[LC-ωPBE] As dangling bond, one As, one Ga and one In backbond, near the Al₂O₃/In₀.₅Ga₀.₅As(001) interface with As-terminated In₀.₅Ga₀.₅As, 1.4 Å into the In0.5Ga0.5As from interface 2, the lower As-terminated (001) face of In0.5Ga0.5As against Al2O3, total charge 0, reaction: among the atoms of As• + H2O, a step that breaks O-H and forms As-H (remark: one path at one site in one model; not checked against measurements): energy of the final state relative to the neutral dangling bond alone and H2O in the gas = -1.03 eV
[HISS] a Si dangling bond (backed by two O and one Si) near the interface of SiO2 on Si0.75Ge0.25(110) strained to Si, 1.4 Å into the amorphous SiO2 from interface 1, total charge 0, reaction: Si• + H2O → Si-OH + H (remark: one path at one site in one model; the released atom ends up bonded, not free; an end point may not be fully relaxed; not checked against measurements): energy of the final state relative to the neutral dangling bond alone and H2O in the gas = -0.74 eV
[DFT-r2SCAN] Si DB backed by three Si atoms near the Si(001)/HfO₂ interface, 0.7 Å into the Si from interface 2, the lower (001) face of Si against HfO2, total charge 0, reaction: Si• + H2O → Si-OH + H (remark: one path at one site in one model; the released atom ends up bonded, not free; an end point may not be fully relaxed; the path dips below its end; not checked against measurements): energy of the final state relative to the neutral dangling bond alone and H2O in the gas = -1.18 eV
[r2SCAN+rVV10] Si dangling bond back-bonded to three C atoms near the Al₂O₃/4H-SiC(0001) interface, 0.8 Å into the 4H-SiC from interface 1, the Si face, (0001), of 4H-SiC against Al2O3, total charge 0, reaction: Si• + H2O → Si-OH + H (remark: one path at one site in one model; an end point may not be fully relaxed; the path dips below its end; not checked against measurements): energy of the final state relative to the neutral dangling bond alone and H2O in the gas = -0.92 eV
[LC-ωPBE] threefold-coordinated Si atom bonded to two Si and one O, close to the interface of HfO₂/SiO₂ on Si(001), 0.6 Å into the Si from interface 1, the upper (001) face of Si against SiO2, total charge 0, reaction: Si• + H2O → Si-OH + H (remark: one path at one site in one model; the released atom ends up bonded, not free; an end point may not be fully relaxed; the path dips below its end; not checked against measurements): energy of the final state relative to the neutral dangling bond alone and H2O in the gas = 0.00 eV
[RPBE] Si dangling bond back-bonded to two Si and one O near the SiO₂/Si(001) interface, 1.2 Å into the Si from interface 1, total charge 0, reaction: Si• + H2O → Si-OH + H (remark: one path at one site in one model; the released atom ends up bonded, not free; an end point may not be fully relaxed; not checked against measurements): energy of the final state relative to the neutral dangling bond alone and H2O in the gas = -0.41 eV
[DFT-r2SCAN] Ga DB (As_2O back-bonded) near Al₂O₃/GaAs(001) with Ga termination, 0.8 Å into the GaAs from interface 1, the upper cation-terminated (001) face of GaAs against Al2O3, total charge 0, reaction: Ga• + H2O → Ga-OH + H (remark: one path at one site in one model; the released atom ends up bonded, not free; an end point may not be fully relaxed; the products have a lower arrangement; not checked against measurements): energy of the final state relative to the neutral dangling bond alone and H2O in the gas = -0.11 eV